Calculated properties

Bi/Rh(100), single adatom at a close-packed step; transition-state theory on PBEsol (remark: the same calculation in r2SCAN+rVV10 missed its lab check on barriers); interlayer mass-transport rate per path, hopping mechanism, downward, at 25 °C 2e-10 s⁻¹; interlayer mass-transport rate per path, hopping mechanism, downward, at 100 °C 5.2e-06 s⁻¹; interlayer mass-transport rate per path, hopping mechanism, downward, at 250 °C 0.56 s⁻¹; interlayer mass-transport rate per path, hopping mechanism, downward, at 400 °C 350 s⁻¹
Nb/Ir(100), single adatom at a close-packed step; transition-state theory on RPBE with r²SCAN+rVV10's prefactor (remark: the same calculation in r2SCAN+rVV10 missed its lab check on barriers); interlayer mass-transport rate per path, hopping mechanism, downward, at 25 °C 1.3e-18 s⁻¹; interlayer mass-transport rate per path, hopping mechanism, downward, at 100 °C 1.6e-12 s⁻¹; interlayer mass-transport rate per path, hopping mechanism, downward, at 250 °C 1.4e-05 s⁻¹; interlayer mass-transport rate per path, hopping mechanism, downward, at 400 °C 0.097 s⁻¹
a single Cu adatom at a close-packed step of Nb(110); transition-state theory on PBEsol (remark: the same calculation in r2SCAN+rVV10 missed its lab check on barriers); interlayer mass-transport rate per path, hopping mechanism, downward, at 25 °C 26 s⁻¹; interlayer mass-transport rate per path, hopping mechanism, downward, at 100 °C 3800 s⁻¹; interlayer mass-transport rate per path, hopping mechanism, downward, at 250 °C 1.1e+06 s⁻¹; interlayer mass-transport rate per path, hopping mechanism, downward, at 400 °C 2.7e+07 s⁻¹
Zn/Al(111) (single adatom, B step, triangular microfacet); transition-state theory on RPBE with r²SCAN+rVV10's prefactor (remark: the same calculation in r2SCAN+rVV10 missed its lab check on barriers; only a scale, as the barrier is under 3 kT); interlayer mass-transport rate per path, hopping mechanism, downward, at 25 °C 3.2e+11 s⁻¹; interlayer mass-transport rate per path, hopping mechanism, downward, at 100 °C 4.2e+11 s⁻¹; interlayer mass-transport rate per path, hopping mechanism, downward, at 250 °C 5.8e+11 s⁻¹; interlayer mass-transport rate per path, hopping mechanism, downward, at 400 °C 6.9e+11 s⁻¹
a single W adatom at an A step (with a square microfacet) of Ag(111); transition-state theory on r²SCAN+rVV10 (remark: this method missed its lab check on barriers; the adatom is metastable, as it's lower once it enters or rearranges the surface); interlayer mass-transport rate per path, hopping mechanism, downward, at 25 °C 1300 s⁻¹; interlayer mass-transport rate per path, hopping mechanism, downward, at 100 °C 84000 s⁻¹; interlayer mass-transport rate per path, hopping mechanism, downward, at 250 °C 9.6e+06 s⁻¹; interlayer mass-transport rate per path, hopping mechanism, downward, at 400 °C 1.3e+08 s⁻¹
isolated In adatom at the A step of stepped Hf(0001) (square microfacet); transition-state theory on RPBE with PBEsol's prefactor (remark: the same calculation in r2SCAN+rVV10 missed its lab check on barriers; the program warned about an electronic state; the slab's magnetism may be an artefact); interlayer mass-transport rate per path, hopping mechanism, downward, at 25 °C 2.6 s⁻¹; interlayer mass-transport rate per path, hopping mechanism, downward, at 100 °C 630 s⁻¹; interlayer mass-transport rate per path, hopping mechanism, downward, at 250 °C 330000 s⁻¹; interlayer mass-transport rate per path, hopping mechanism, downward, at 400 °C 1e+07 s⁻¹
isolated Mn adatom at the A step of stepped Os(0001) (square microfacet); transition-state theory on PBEsol with r²SCAN+rVV10's prefactor (remark: the same calculation in r2SCAN+rVV10 missed its lab check on barriers); interlayer mass-transport rate per path, hopping mechanism, downward, at 25 °C 360000 s⁻¹; interlayer mass-transport rate per path, hopping mechanism, downward, at 100 °C 8.5e+06 s⁻¹; interlayer mass-transport rate per path, hopping mechanism, downward, at 250 °C 3.2e+08 s⁻¹; interlayer mass-transport rate per path, hopping mechanism, downward, at 400 °C 2.4e+09 s⁻¹